First-principles data

YSc2In2N5 (I4/mmm) | DFT-LDA (remark: doubtful: it includes the strain energy of another functional's geometry) | energy relative to the I4mm ordering: -9.971 meV per atom